First-principles data

Cs₃NiO₄ (I4̄2m)
functional: r2SCAN+U
largest local moment: 2.09 μ_B
μ_0M_s: 0.00 T
energetic preference for ferromagnetism over the lowest-lying alternative ordering: -2 meV per magnetic atom

zinc-blende copper(I) chloride
functional: HSE
calculated band gap: 2.35 eV
experimental value: band gap 3.43 eV (zincblende, 4.2 K, direct)